First-principles data

B2 CoFe (Pm-3m), -1% biaxial strain in the (111) plane; r2SCAN; density of states within about 0.2 eV of the Fermi level: 0.355 states/eV per atom; mean Fermi velocity: 6.470 10⁵ m/s; spin polarisation near the Fermi level: -27.71 %; largest spin moment on one atom: 3.079 μB; energy relative to the unstrained cell: 3.290 meV/atom; mean in-plane stress, positive in tension: -4.700 GPa [experiment: unstrained CoFe (Pm-3m): ordered moment = 2.9 μB (for Fe)]
CaAgCuSi2 (I-4m2), at 4.5 GPa; LDA; density of states within about 0.2 eV of the Fermi level: 0.259 states/eV per atom
Zr3FeO (Pm-3m), on the lattice of Zr3TiO; PBEsol; density of states within about 0.2 eV of the Fermi level: 1.007 states/eV per atom; spin polarisation near the Fermi level: -28.46 %; largest spin moment on one atom: 2.649 μB
W2O3 (P6_3/mmc); r2SCAN+D3(BJ); density of states within about 0.2 eV of the Fermi level: 0.528 states/eV per atom
Hf5Co (P4/mmm); PBEsol+SOC; density of states within about 0.2 eV of the Fermi level: 1.105 states/eV per atom
Ag2Zn5Al (I4/mmm); HSE12s; density of states within about 0.2 eV of the Fermi level: 0.275 states/eV per atom
NbNi (P4/mmm), on the lattice of VNi; SOGGA11; density of states within about 0.2 eV of the Fermi level: 0.724 states/eV per atom; mean Fermi velocity: 5.088 10⁵ m/s; largest spin moment on one atom: 0.000 μB
delafossite PtCoO2; LDA; density of states within about 0.2 eV of the Fermi level: 0.135 states/eV per atom; mean Fermi velocity: 6.320 10⁵ m/s
Ir2RhAl3 (Cmmm), +1% biaxial strain in the (001) plane; SCAN+rVV10; density of states within about 0.2 eV of the Fermi level: 0.318 states/eV per atom; energy relative to the unstrained cell: 3.567 meV/atom; mean in-plane stress, positive in tension: 4.326 GPa
HfRh2Zn (Fm-3m); r2SCAN; density of states within about 0.2 eV of the Fermi level: 0.184 states/eV per atom; mean Fermi velocity: 4.872 10⁵ m/s
Y2BiO2 (I4/mmm), +2.4% biaxial strain in the (100) plane, other dimensions held; HSE06; density of states within about 0.2 eV of the Fermi level: 0.101 states/eV per atom; mean in-plane stress, positive in tension: 3.522 GPa
CoNi2IrAl4 (Pmmm); r2SCAN; density of states within about 0.2 eV of the Fermi level: 0.449 states/eV per atom
Mg2Rh2P (P4/mbm); PBEsol; density of states within about 0.2 eV of the Fermi level: 0.452 states/eV per atom
SrRuRhAs2 (I-4m2); HSE06; density of states within about 0.2 eV of the Fermi level: 0.273 states/eV per atom; shear modulus (Hill average): 42.18 GPa; Young's modulus (Hill average): 108.9 GPa; elastic constant C11: 200.4 GPa; elastic constant C12: 74.86 GPa; elastic constant C13: 51.94 GPa
In2NAs (P-4m2); r2SCAN; density of states within about 0.2 eV of the Fermi level: 0.136 states/eV per atom
CaLaCoCu (Amm2), on the lattice of CaLaIrCu; vdW-DF3-opt1; density of states within about 0.2 eV of the Fermi level: 0.786 states/eV per atom; mean Fermi velocity: 2.903 10⁵ m/s